PBEsol (partly with r²SCAN force constants) + T-matrix and Boltzmann transport run on 4H-silicon carbide (#186), substitutional gold on the carbon site, 4H polytype, C(h) site, q = +1, no phonon-carrier scattering, defect concentration 1×10²⁰ cm⁻³ (remark: the same calculation in r2SCAN missed its lab check on dopants that give free carriers; the defect's scattering is probably a little low; from a small supercell, whose images affect the defect strongly) finished: mean phonon-defect scattering rate (2 THz) = 27 ns⁻¹, mean phonon-defect scattering rate (3 THz) = 370 ns⁻¹, mean phonon-defect scattering rate (4 THz) = 68 ns⁻¹, mean phonon-defect scattering rate (6 THz) = 220 ns⁻¹, mean phonon-defect scattering rate (8 THz) = 180 ns⁻¹, mean phonon-defect scattering rate (12 THz) = 160 ns⁻¹
r²SCAN + T-matrix and Boltzmann transport run on aluminum arsenide, substitutional lanthanum on the aluminum site, neutral, defect concentration 1 × 10²⁰ cm⁻³ (remark: this method missed its lab check) finished: mean phonon-defect scattering rate (0.5 THz) = 0.46 ns⁻¹, mean phonon-defect scattering rate (1 THz) = 540 ns⁻¹, mean phonon-defect scattering rate (1.5 THz) = 36 ns⁻¹, mean phonon-defect scattering rate (2 THz) = 53 ns⁻¹, mean phonon-defect scattering rate (3 THz) = 75 ns⁻¹, mean phonon-defect scattering rate (4 THz) = 70 ns⁻¹
r²SCAN + T-matrix and Boltzmann transport run on wurtzite AlN (P63mc), vacancy on N's site, charge +3, no free-carrier scattering, 1e20 defects/cm³ (remark: this method missed its lab check on dopants that give free carriers; the defect's scattering is probably a little low; a lower structure may have been missed; this charge state may not be the stable one) finished: mean phonon-defect scattering rate (2 THz) = 1.1 ns⁻¹, mean phonon-defect scattering rate (3 THz) = 6.6 ns⁻¹, mean phonon-defect scattering rate (4 THz) = 25 ns⁻¹, mean phonon-defect scattering rate (6 THz) = 220 ns⁻¹, mean phonon-defect scattering rate (8 THz) = 180 ns⁻¹, mean phonon-defect scattering rate (12 THz) = 140 ns⁻¹
HSE06 (partly with r²SCAN force constants) + T-matrix and Boltzmann transport run on magnesium oxide, interstitial nitrogen atom, N_defect = 1e20 cm^-3, charge state -1, free-carrier scattering omitted (remark: the same calculation in r2SCAN missed its lab check on dopants that give free carriers; the defect's scattering is probably a little low) finished: mean phonon-defect scattering rate (2 THz) = 7.0 ns⁻¹, mean phonon-defect scattering rate (3 THz) = 42 ns⁻¹, mean phonon-defect scattering rate (4 THz) = 100 ns⁻¹, mean phonon-defect scattering rate (6 THz) = 190 ns⁻¹, mean phonon-defect scattering rate (8 THz) = 190 ns⁻¹, mean phonon-defect scattering rate (12 THz) = 220 ns⁻¹